Simulation summary

Within PET-OMAD-S (machine-learned potential), In on the Hg site in cinnabar-type HgTe (1 out of 12) is found to have a ΔE_sub of -0.28 eV.
Within PET-OMat-S (machine-learned potential), Au on the Cd site in Cd2Zr in #227 (1 out of 16) is found to have a ΔE_sub of -0.46 eV.
Within AM05, As substituting for Si (next to 2 Co and 2 Ni) in CoNi2Si6 in Immm (1 in 24) is found to have a density of electronic states g(E) within roughly 0.4 eV on either side of the Fermi level of 0.203 states/eV per atom.
A two-dimensional crystal of Bi3SbTe6 in #8 (layer number N = 1) was studied in PBE+D3(BJ), where its computed band-gap energy equals 0.92 eV.
A neutral C self-interstitial in CW2 in #60 (in the tungsten-rich limit, using a cell of 24 atoms) was studied in r²SCAN, where its formation energy equals 1.79 eV.
Within PBE+D3(BJ), Cl on the Se site (site 3 of 3) in HfSSe3Ti in #156 (1 out of 12) is found to have a density of electronic states g(E) within roughly 0.4 eV on either side of the Fermi level of 0.264 states/eV per atom.
Within PET-OMat-S (machine-learned potential), Al4TaTi in #38 is found to have a formation enthalpy of -0.34 eV atom⁻¹.
CdZn4S4Se in R3m was studied in PBE, where its CBM effective mass equals 0.15 mₑ.
La2NiPd3Zn3Ge3 in P3m1 was studied in PBE, where its V/N equals 18.7 Å³ per atom.
Within LDA, a two-dimensional crystal of MoS4Ti in #6 (layer number N = 1) is found to have a density of electronic states g(E) within roughly 0.2 eV on either side of the Fermi level of 0.540 states/eV per atom.
As measured, Si0.5Ge0.5 (alloy, amorphous) has an optical gap of 1.45 eV (film, hydrogenated a-Si,Ge:H, about 50 at.% Ge, glow discharge, Tauc plot). ordered Si0.5Ge0.5 in #9 was studied in rSCAN, where its computed largest energy gap near the Fermi level equals 0.442 eV and its computed energy separation between the highest filled and lowest empty states equals 0.442 eV.
A neutral Sn vacancy in SnTe2 in I41/amd (24-atom cell, Sn-rich) was studied in MACE-MPA-0 (machine-learned potential), where its formation energy equals 1.62 eV.
The (11-20) surface of PtSTe in P3m1 (5.8 Å film) was studied in LDA (remark: doubtful), where its density of electronic states g(E) within roughly 0.2 eV on either side of the Fermi level equals 0.293 states/eV per atom.
Cl on the O site (next to 1 Al) in AlIn2O6Sc in #187 (1 out of 18) was studied in LDA, where its computed largest energy gap near the Fermi level equals 1.796 eV and its computed energy separation between the highest filled and lowest empty states equals 0.000 eV.
Hf substituting for Ti in A15 Ti3Ir in Pm-3n (4.17% Hf) was studied in PBEsol, where its density of electronic states g(E) within roughly 0.4 eV on either side of the Fermi level equals 1.264 states/eV per atom.
Pb3ZrHf2O9 in Cm was studied in MACE-MPA-0 (machine-learned potential), where its formation enthalpy equals -2.69 eV atom⁻¹.